Simulation summary

[r2SCAN] Y2Sc2In2GaN7 (space group Imm2) (remark: doubtful: the cell and its end members may not have kept one structure): E_mix (ref. Y2Sc2In3N7 and Y2Sc2Ga3N7, both Imm2) = 20.90 meV atom⁻¹